Computed values

PdSeO3 [C2/m], conduction electrons / r²SCAN + spin-orbit coupling (remark: The undoped crystal's own electrons and holes change the coefficient by 10 μV/K or more up to 10¹⁸ per cm³ at 600 K and up to 10¹⁹ at 900 K, and the second set's often at heavier doping and lower temperature too. Those values hang on the gap, and on giving electrons and holes the same relaxation time. r2SCAN usually makes a gap too narrow. HSE06 gives these bands a gap of 2.18 eV) / maximum S²σ/τ at 300 K: 7.9 ×10¹⁰ W/(m K² s) / maximum S²σ/τ at 600 K: 17 ×10¹⁰ W/(m K² s) / maximum S²σ/τ at 900 K: 24 ×10¹⁰ W/(m K² s)
TlRbO2 [R-3m], conduction electrons / r²SCAN + spin-orbit coupling / thermopower at 600 K for a doping level of 1e+18 cm⁻³: -435 uV/K / thermopower at 600 K for a doping level of 1e+19 cm⁻³: -243 uV/K / thermopower at 600 K for a doping level of 1e+20 cm⁻³: -88 uV/K